Computed values

HSE06 hybrid DFT predicts that the (100) surface of CsK2Au2 (Cmc21) (7.7 Å film) has a calculated VBM–CBM gap of 0.00 eV.
DFT (PBEsol) gives the (100) MnSrGe surface (P4/nmm, no. 129) (7.9-Å-thick slab) a specific surface energy of 0.92 J/m².